Computed values

- BiHg4S2Cl5 (space group P21): r2SCAN+rVV10 nearest-neighbour Hg–S distance 2.37 Å, nearest-neighbour Bi–Cl distance 2.65 Å
- Ca4HfN4 (space group P-1): r²SCAN nearest-neighbour Hf–N distance 2.05 Å, nearest-neighbour Ca–N distance 2.37 Å
- monoclinic Rb₂Ir₃NbO₁₂ (space group C2, monoclinic): r²SCAN nearest-neighbour Ir–O distance 1.86 Å, nearest-neighbour Nb–O distance 1.88 Å, nearest-neighbour Rb–O distance 3.01 Å
- triclinic CuSeO₄·5H₂O (space group P1̄, triclinic): r2SCAN+U+rVV10 nearest-neighbour H–O distance 0.97 Å, nearest-neighbour Se–O distance 1.64 Å, nearest-neighbour Cu–O distance 1.92 Å
- orthorhombic CrCoP₂ (space group Pmn2₁, orthorhombic): r²SCAN nearest-neighbour Cr–P distance 2.25 Å, nearest-neighbour Co–P distance 2.29 Å
- cubic RuRhAlSi (space group F4̄3m, cubic): r²SCAN nearest-neighbour Rh–Al distance 2.55 Å, nearest-neighbour Ru–Al distance 2.55 Å, nearest-neighbour Ru–Si distance 2.55 Å
- Rb2KF3 (space group Immm): r²SCAN nearest-neighbour K–F distance 2.68 Å, nearest-neighbour Rb–F distance 2.77 Å
- C13H13ClO5 (space group C2): r2SCAN+rVV10 nearest-neighbour H–O distance 0.97 Å, nearest-neighbour C–H distance 1.08 Å, nearest-neighbour C–O distance 1.24 Å, first-neighbor distance r(C–C) 1.34 Å, nearest-neighbour C–Cl distance 1.82 Å